* CuSi26C27 [F-43m, #216]: r2SCAN meta-GGA net magnetization 0.00 T